Computed values

Formula, Space group, Case, Theory, Remark, Result
rock-salt Zn0.67Mg0.33O with 8.33% Ga substitution and 4.17% compensating cation vacancies (both per cation site), -, "stress-free, one quasi-random Zn26Mg16Ga4O48 cell", HSE06 on r²SCAN+rVV10 geometries, not checked against measurements, valence band offset relative to the wurtzite phase (anion-aligned) -0.20 eV; CBM offset from the wurtzite phase with alignment at the anions 0.60 eV
bulk LiF, Fm-3m, etch reaction LiF(s) + 2 NMe3(g) → LiF(NMe3)2(g), HSE06-D3(BJ)//r²SCAN+rVV10, only r2SCAN+rVV10 has a lab check's verdict, ΔE_rxn per atom removed (overall reaction) 1.44 eV
"hydroxylated α-Al2O3(0001), with 15.3 bridging OH per nm²", -, "band of the Hf-O stretch of O bonded to two Al and Hf (mixed with the Al-O stretch of O bonded to two Al and Hf; one mode per cell) at the reacting site after the step O-H* + HfBr4 → O-HfBr3* + HBr, 1.4 nm² cell", rev-vdW-DF2, such values missed their lab check in r2SCAN+rVV10; the product may have lower forms, harmonic normal-mode frequency 736 cm⁻¹
elementary step CH3NC(CH3)NCH* → CH3CNCH* + CH3N* on CoSi2(110) with mixed Co/Si termination, -, -, optB88-vdW//rev-vdW-DF2, not checked against measurements, ΔE_r (each adsorbed species calculated separately) -0.20 eV
diamond (carbon), -, "Pt substitutional (Pt_{C}), charge -2, spin 1, about C3v symmetry, nucleus: C with 4 C at 1.48 to 1.56 Å and 1 Pt at 2.52 Å, 2.52 Å from the atom with the most spin, mean of 3 alike", DD-PBE0 on HSE06 geometries, the ground state is unsure, ¹³C Fermi contact term a 7.00 MHz; ¹³C anisotropic hyperfine parameter b (A∥ = a + 2b) 0.56 MHz; N↑ − N↓ in the atom's Voronoi cell 0.021 electrons
"aqueous conversion of [Ru(NH3)5(H2O)2]⁴⁺ (capped trigonal prismatic, singlet) to [Ru(NH3)5(H2O)]⁴⁺ (octahedral, triplet)", -, balanced by liquid water, ωB97M-V/SMD//B3LYP-D4 with no outer waters, not checked against measurements, ΔG° at 25 °C 10.9 kJ/mol
2H-phase MoTe2 (P63/mmc) with 1% Sb-for-Te substitution (dopant concentration 2.6×10²⁰ cm⁻³), -, "bulk layered crystal, periodic array of neutral dopants, at the undoped r2SCAN+rVV10 lattice, no spin-orbit coupling", LAK on r²SCAN+rVV10 geometries, not checked against measurements, net magnetic moment per dopant 0.12 μ_B; site-projected magnetic moment of Sb 0.01 μ_B; magnetic moment on the neighbours of Sb 0.06 μ_B
amorphous In-Ga-Zn oxide (In:Ga:Zn = 2:3:1), -, "O atom (bonded to 3 In and 1 Zn at 2.13 to 2.23 Å), defect-free, quenched sample 5", LAK on r²SCAN geometries, such values missed their lab check; a learned potential made the glass, nuclear quadrupole coupling constant C_Q of ¹⁷O 2.45 MHz